First-principles data

## wurtzite AlN in P63mc, Ti on Al's site next to Zr on Al's site, charge 0, spin 1, about Cs symmetry, nucleus: Al with 4 N at 1.88 to 1.92 Å, 3.0 Å from the atom with the most spin
r2SCAN on HSE06 geometries results
remark: the ground state is unsure; the isotropic part lacks core polarization
isotropic ²⁷Al hyperfine coupling a: 9.08 MHz
axial ²⁷Al hyperfine coupling b (A∥ = a + 2b): 0.51 MHz